DFT results

Compound	System	Method	Remark	Activation barrier (from the adsorbed state) [eV]	Transition-state energy (relative to the separated reactants) [eV]	Reverse barrier (from the adsorbed products) [eV]
α-cristobalite SiO2(101) at a single-silanol coverage of 4.9 groups/nm²	etch step (*O)SiF2(CH3) + H2O(g) → *OH + SiF2(CH3)(OH)(g) (H2O breaking the last Si-O back bond), in-plane cell area of 1.63 nm²	rev-vdW-DF2//r²SCAN+rVV10	r2SCAN+rVV10 missed its lab check on barriers	1.45	0.81	1.16